First-principles data

With HISS, we obtain for an indium vacancy (VIn) in IGZO (space group P2/m) (with its cations ordered, on the In site with 6 O neighbours at a mean 2.19 Å, net spin 1 μB at charge 0 and 2 μB at charge -1, in a metastable form at charge 0) (remark: may be a broken-symmetry spin state; one charge is never the lowest (negative U); such values missed their lab check) an emission width at 0 K (electron capture at charge 0) of 0.53 eV.
With rev-vdW-DF2, we obtain for Ti(CH₃)Cl(ads) → Ti(CH₃)(ads) + Cl(ads) on Al-terminated γ-TiAl(110) (remark: this method missed its lab check) an activation barrier from the adsorbed reactant of 0.96 eV.
Calculations on a single Pt adatom on the Cu(100) surface with transition-state theory on PBEsol with r2SCAN+rVV10's prefactor (remark: the same calculation in r2SCAN+rVV10 missed its lab check on barriers) yield a rate per path of hopping in the easiest direction (25 °C) of 1.4e-05 s⁻¹, a rate per path of hopping in the easiest direction (100 °C) of 0.040 s⁻¹, a rate per path of hopping in the easiest direction (250 °C) of 370 s⁻¹ and a rate per path of hopping in the easiest direction (400 °C) of 57000 s⁻¹.
Calculations on the reaction O-HfBr3* + H2S → O-HfBr2(SH)* + HBr (co-reactant's ligand exchange; following O-H* + HfBr4 → O-HfBr3* + HBr; the grafted Hf is bonded to one O and one OH of the surface) on silanol-terminated SiO₂(101) in the α-cristobalite structure, α_OH = 4.9 OH/nm² (single silanols only) (1.63 nm² cell) with transition-state theory on rev-vdW-DF2//r2SCAN+rVV10 (remark: r2SCAN+rVV10 missed its lab check on barriers; the products lie above the transition state) yield a log10 of the rate of crossing the barrier in s⁻¹ (from the gas at 1 Torr, per free site, 100 °C) of -4.3, a log10 of the rate of crossing the barrier in s⁻¹ (from the gas at 1 Torr, per free site, 200 °C) of -3.1, a log10 of the rate of crossing the barrier in s⁻¹ (from the gas at 1 Torr, per free site, 300 °C) of -2.3, a log10 of the rate of crossing the barrier in s⁻¹ (from the gas at 1 Torr, per free site, 400 °C) of -1.7, a log10 of the rate constant of crossing the barrier in s⁻¹ (from the adsorbed state, 100 °C) of 1.1 and a log10 of the rate constant of crossing the barrier in s⁻¹ (from the adsorbed state, 200 °C) of 3.3.
With DD-PBE0, we obtain for the F_O defect in a-In-Ga-Zn-O with a cation ratio of In:Ga:Zn = 1:1:2 (at an O site originally bonded to Zn at 1.92 Å, Zn at 1.95 Å, In at 2.11 Å) (remark: a learned potential made the glass; not checked against measurements; one site in one model) a reaction energy of filling the O vacancy (negative if favourable) (from ½F2, charge 0 when empty and +1 when filled, Fermi level at the conduction band minimum) of -3.77 eV and a reaction energy of filling the O vacancy (negative if favourable) (from ½F2, charge +2 when empty and +1 when filled, Fermi level at the conduction band minimum) of -4.82 eV.
Calculations on the reaction Rh(CH2CHCH2)(CO)* → Rh(CO)* + CH2CHCH2* on Rh(111) with r2SCAN+rVV10//rev-vdW-DF2 (remark: the same calculation in rev-vdW-DF2 missed its lab check; DFT didn't follow the whole path; the slab's lower magnetic state isn't used) yield an activation barrier from the adsorbed reactant of 0.16 eV.
Calculations on an O vacancy near the interface of amorphous SiO2 on amorphous InGaZnO4 (model 2) (2.9 Å into the amorphous SiO2 from interface 1, at a site bonded to 2 Si) with DFT-HSE06 (remark: one site in one model; includes a wider rearrangement of the stack; the carrier is trapped on other atoms nearby; not converged with the cell's size; this method missed its lab check; includes rebonding) yield a mass-weighted displacement ΔQ between the charge states (+2/0) of 12.6 amu^½ Å.
With DFT-r2SCAN, we obtain for tantalum at the hafnium position (TaHf) in o-hafnium oxide (space group Pca2₁) (net spin 0 μB at charge +1 and 1 μB at charge 0) (remark: this method missed its lab check) a transition level above valence band (+1/0) of 3.95 eV and a transition level below conduction band (+1/0) of 0.98 eV.